First-principles data

Compound, System, Theory, Remark, Result
V_O in amorphous In-Sn-Zn-O (In:Sn:Zn = 1:1:1 at. ratio), mean across sites, r²SCAN, a learned potential made the glass; not checked against measurements, lowest single-hop migration barrier of the vacancy in charge state +2 0.57 eV
O_i in amorphous Ga2O3, mean across sites, HSE06 (relaxed in HSE06), a learned potential made the glass; not checked against measurements; it may sooner change its charge at most sites; a lower hop is often missed, "lowest single-hop barrier (charge 0, the O-O bond passes to another pair of O) 1.48 eV"
fluorine substituting for oxygen in amorphous gallium zinc oxide with Ga:Zn = 1:1, mean over 4 sites with 1 Ga + 2 Zn around the defect's anion, HSE, a learned potential made the glass; not checked against measurements; a lower hop is often missed; one hop doesn't show how mobile it is, minimum Ea for a single F hop (q = +1) 1.64 eV
hydrogen interstitial (H_i) in a-In-Ga-Zn-O with In:Ga:Zn = 1:1:2, "6 sites averaged, 2 Zn around the site", HSE, a learned potential made the glass; not checked against measurements; in r2SCAN it would probably ionise first at some sites, "smallest activation energy for an elementary H jump between metal cations, charge state -1 0.86 eV"
V_O in amorphous Ga-Sn-Zn-O (Ga:Sn:Zn = 1:2:4 at. ratio), mean across sites, HISS, a learned potential made the glass; not checked against measurements, lowest single-hop migration barrier of the vacancy in charge state +2 0.71 eV
F on O's site in amorphous In-Zn oxide (In:Zn = 1:5), mean over sites, HSE06 (relaxed in HSE06), a learned potential made the glass; not checked against measurements; a lower hop is often missed; one hop doesn't show how mobile it is; the sites that gave a value needn't be typical, minimum Ea for a single F hop (q = +1) 1.61 eV
fluorine substituting for oxygen in amorphous gallium zinc oxide with Ga:Zn = 5:1, mean across sites, HISS, a learned potential made the glass; not checked against measurements; a lower hop is often missed; one hop doesn't show how mobile it is, minimum Ea for a single F hop (q = +1) 1.34 eV
Cl interstitial in low-density amorphous InGaZnO4 (5.53 g/cm³), mean across sites, HSE, a learned potential made the glass; not checked against measurements; a lower hop is often missed; one hop doesn't show how mobile it is, minimum Ea for a single Cl hop (q = -1) 1.00 eV
one H sitting in an O vacancy of amorphous In-Si oxide having In:Si = 14:1, "3 sites averaged, 3 In around the site", HSE, a learned potential made the glass; not checked against measurements; in r2SCAN it would probably ionise first at some sites, "ΔE‡ of the lowest-barrier hop from H on metal to hydroxyl, defect charge +1 1.02 eV; smallest activation energy for an elementary H jump between metal cations, charge state +1 1.51 eV"